Simulation summary

compound, space group, method, result
orthorhombic niobium vanadium sulfide NbVS2, Pnnm, DFT (r2SCAN), density ρ 5.64 g/cm3; ΔE vs. competing phases 164 meV per atom; energy of cohesion 5.33 eV/atom; density of states at the Fermi energy 0.44 per eV per atom
monoclinic nickel iron technetium oxide NiFe2TcO6, Pc, r2SCAN+U, maximum local moment m_max 3.90 Bohr magnetons; net magnetization 0.56 T; FM stabilisation energy against the most favourable competing order -143 meV per magnetic atom
Fe2O(PO4)F, Cc, DFT (PBE), E_f -1.77 eV/atom
trigonal manganese bromide MnBr2, P-3m1, r2SCAN+rVV10, energy of bipolar splitting 0.47 eV
orthorhombic lead copper oxide Pb2Cu5O8, Imm2, DFT (r2SCAN), average volume per atom 13.7 Å³/atom
triclinic strontium cobalt rhodium oxide Sr2CoRhO6, P-1, r2SCAN+U, average volume per atom 12.2 Å³/atom
trigonal AsLa2PPt2, P-3m1, DFT (r2SCAN), magnetic moment per atom 0.00 μ_B/atom
hexagonal Sc-Co-Pb compound ScCoPb, P63/mmc, DFT (r2SCAN), magnetic moment per atom 0.00 μ_B/atom
tetragonal FMgS2Y, P4/nmm, DFT (r2SCAN), calculated band gap 1.33 eV
rhombohedral BCa2ClN2, R-3m, r2SCANh, magnetic moment per atom 0.00 μ_B/atom
cubic barium lead bromide Ba3PbBr8, Pm-3m, r2SCAN+rVV10, magnetic moment per atom 0.00 μ_B/atom
orthorhombic CmBO3, Cmc21, DFT (r2SCAN), maximum local moment m_max 6.42 Bohr magnetons; net magnetization 0.00 T; FM stabilisation energy against the most favourable competing order -10 meV per magnetic atom
tetragonal barium indium telluride BaIn2Te4, I422, r2SCAN with spin-orbit coupling, valence-band-edge spin splitting calculated with r²SCAN 1 meV; Rashba spin-orbit coupling strength at the top of the valence band in r2SCAN 0.08 eV Å; fraction of the valence-band-edge spin texture along a single axis (r2SCAN) 35 %; r²SCAN-calculated overall uniaxial share of spin polarisation at the valence band edge 35 %; r2SCAN spin splitting at the conduction band minimum 0.000 meV
Ca2Rh3Be, R-3m, DFT (r2SCAN), density ρ 6.64 g/cm3; ΔE vs. competing phases 43 meV per atom; energy of cohesion 4.48 eV/atom; density of states at the Fermi energy 0.47 per eV per atom
monoclinic I2Pb6Te5, C2/m, r2SCAN+rVV10, E_f -0.53 eV/atom
trigonal barium magnesium molybdenum oxide BaMgMo2O8, P-3m1, hybrid DFT (HSE06), E_f -2.44 eV/atom